First-principles data

## IGZO (P2/m, #10), F–Li complex (F_i–Li_Zn), no cation disorder, net spin moment per supercell 4 μB in charge state +2 and 3 μB in charge state +1
DFT-HSE06 results
remark: the same atoms are lower as another defect; from an extrapolated curve; such values missed their lab check
relaxation energy (charge +2, from the geometry of charge +1): 0.79 eV
Huang Rhys factor (charge +2, from the geometry of charge +1): 26